Crystal  Space group  Case  Method  Hole effective mass (harmonic mean over directions) [m₀]
CsRb3P2Br10  Pmm2  at 0.5 GPa  r²SCAN  1.673
Ag2HfSeO6  Fm-3m  on the lattice of Ag2HfTeO6  GGA-PBEsol  2.231
tetragonal NaMgRbTe2  I-4m2, No. 119  -  r²SCAN  0.871
monoclinic InYCl6  C2/c, No. 15  -  r2SCAN+D3(BJ)  1.593